{"compound": "WTe2/GaGeTe heterobilayer", "method": "r2SCAN+rVV10 with HSE06 band edges", "remark": "this method failed a lab check: barrier for holes", "hole barrier from the lower sheet into the upper [eV]": -0.603}
{"compound": "BaHfN2(001)/Si(100) junction", "method": "r2SCAN+rVV10", "shortest distance across [Å]": 1.71, "interface dipole [eV]": -2.74}
{"compound": "Mg2Sn(111)/rhombohedral Al2O3(0001) junction", "method": "r2SCAN+rVV10", "work of separation [J/m²]": 2.14, "shortest distance across [Å]": 2.22, "interface dipole [eV]": 0.593}
{"compound": "Pm-3m TlCl(110) on R-3m Sb2Te2Se(0001)", "method": "r2SCAN+rVV10 with HSE06 band edges", "valence offset (film less substrate) [eV]": -1.15, "conduction offset (film less substrate) [eV]": 0.904}
{"compound": "P21/m TaSe3(10-1) on F-43m AlSb(110)", "method": "r2SCAN+rVV10", "shortest distance across [Å]": 2.46, "interface dipole [eV]": 0.882}
{"compound": "CaAgP(10-10) on Ar(111)", "method": "r2SCAN+rVV10 with HSE06 band edges", "valence offset (film less substrate) [eV]": 8.17, "conduction offset (film less substrate) [eV]": -2.10}
{"compound": "BaSi6/Si(100) contact", "method": "r²SCAN", "interface energy [J/m²]": 0.283}
{"compound": "Cd4OS3", "space_group": "Pmn21", "method": "r²SCAN", "shear modulus [GPa]": 17, "Young's modulus [GPa]": 46}
{"compound": "Tc2MoHf", "space_group": "Fm-3m", "method": "r²SCAN", "work of adhesion to MgO(001) by r2SCAN [J/m²]": 0.73}
{"compound": "P63/mmc AuSn(0001) on Fm-3m BaF2(111)", "method": "r2SCAN+rVV10", "remark": "this method failed a lab check: work of separation", "work of separation [J/m²]": 0.524}
{"compound": "Ga0.75In0.25As/Ga0.625In0.375As heterojunction, strained to GaAs (001)", "method": "HSE06+SOC", "electron barrier from the first layer into the second [eV]": -0.0869, "hole barrier from the first layer into the second [eV]": -0.0398, "calculated first layer's gap [eV]": 0.950, "calculated second layer's gap [eV]": 0.823}
{"compound": "Au(111) contact on La2GeI2(0001)", "method": "r2SCAN+rVV10 with HSE06 band edges", "remark": "this method failed a lab check: a barrier's change between two metals on one substrate", "electron barrier [eV]": 0.121, "hole barrier [eV]": 0.515}
{"compound": "Mn on amorphous SiO2", "method": "r²SCAN", "remark": "a learned potential made the glass", "effective work function [eV]": 4.24, "work function of the parted electrode [eV]": 4.37, "unrelaxed work of separation [J/m²]": 1.30}
{"compound": "CsO(011) on SrTiO3(110)", "method": "r2SCAN+rVV10 with HSE06 band edges", "valence offset (film less substrate) [eV]": 2.51, "conduction offset (film less substrate) [eV]": 2.41}
{"compound": "MgS/In0.125Ga0.875As0.75P0.25 on Ge(110)", "method": "HSE06+SOC", "hole barrier from the first layer into the second [eV]": -2.60, "calculated first layer's gap [eV]": 4.53, "calculated second layer's gap [eV]": 1.38}
{"compound": "Tl(0001) contact on In5Cl9(01-12), fit 2", "method": "r2SCAN+rVV10 with HSE06 band edges", "remark": "this method failed a lab check: a barrier's change between two metals on one substrate", "electron barrier [eV]": 0.485, "hole barrier [eV]": 3.20}
{"compound": "Ba4P2O", "space_group": "Cmce", "method": "HSE06", "calculated band gap [eV]": 1.59}
{"compound": "NbSe2(0001)/Pt2Si3(0001) junction, fit 2", "method": "r2SCAN+rVV10", "work of separation [J/m²]": 1.13, "shortest distance across [Å]": 2.64, "contact potential [eV]": 1.06}
{"compound": "Ba2ZrO4(110) on TiO2(110) (P42/mnm), fit 2", "method": "r2SCAN+rVV10 with HSE06 band edges", "valence offset (film less substrate) [eV]": 0.196, "conduction offset (film less substrate) [eV]": 1.43}
{"compound": "CaTiO3(100)/trigonal SiO2(10-10) junction", "method": "r2SCAN+rVV10", "shortest distance across [Å]": 1.60}
{"compound": "Fm-3m VN(100) on F-43m CdSe(100)", "method": "r2SCAN+rVV10", "remark": "this method failed a lab check: work of separation", "work of separation [J/m²]": 0.534}
{"compound": "Ge/Mg0.375Cd0.625S heterojunction, strained to Ge (110)", "method": "HSE06+SOC", "hole barrier from the first layer into the second [eV]": 2.26, "calculated first layer's gap [eV]": 0.716, "calculated second layer's gap [eV]": 2.81}
{"compound": "P63/mcm Y5Si3(0001) on I4/mmm Mn2Au(110)", "method": "r2SCAN+rVV10", "work of separation [J/m²]": 2.35, "shortest distance across [Å]": 2.51, "contact potential [eV]": -1.12}
{"compound": "Sc2Se3(001) on RbLaO2(10-14)", "method": "r2SCAN+rVV10 with HSE06 band edges", "valence offset (film less substrate) [eV]": 1.93, "conduction offset (film less substrate) [eV]": -1.57}
{"compound": "Ba3P14(010) on SnO2(110)", "method": "r2SCAN+rVV10 with HSE06 band edges", "valence offset (film less substrate) [eV]": 2.04, "conduction offset (film less substrate) [eV]": 1.62}
{"compound": "single-layer MoSSe (Se side down)/Al(100)", "method": "r2SCAN+rVV10", "unrelaxed work of separation [J/m²]": 0.407, "spacing [Å]": 3.15, "work function of the contact [eV]": 4.42, "change of vacuum level on adding the sheet [eV]": 0.798}
{"compound": "P63cm YInO3(11-20) on F-43m SiGe(110)", "method": "r2SCAN+rVV10 with HSE06 band edges", "valence offset (film less substrate) [eV]": -2.56, "conduction offset (film less substrate) [eV]": 0.00755}
{"compound": "MgI2/WSeS heterobilayer", "method": "r2SCAN+rVV10", "binding energy [meV/Å²]": 12.3, "spacing [Å]": 3.54, "interface dipole [eV]": -0.103}
{"compound": "BiITe/MoS2 heterobilayer", "method": "r2SCAN+rVV10 with HSE06 band edges", "remark": "this method failed a lab check: barrier for holes", "hole barrier from the lower sheet into the upper [eV]": -0.406}
{"compound": "WTeSe/PtSTe heterobilayer", "method": "r2SCAN+rVV10 with HSE06 band edges", "remark": "this method failed a lab check: barrier for holes", "hole barrier from the lower sheet into the upper [eV]": 0.371}
{"compound": "single-layer InSe/Cr(100)", "method": "r2SCAN+rVV10", "remark": "the sheet didn't stay whole", "unrelaxed work of separation [J/m²]": 4.98, "spacing [Å]": 1.66, "work function of the contact [eV]": 4.16, "change of vacuum level on adding the sheet [eV]": 1.19}
{"compound": "P63/m Nb3Se4(11-20) on Fm-3m TiC(100)", "method": "r2SCAN+rVV10", "work of separation [J/m²]": 0.927, "shortest distance across [Å]": 1.92, "contact potential [eV]": 0.182}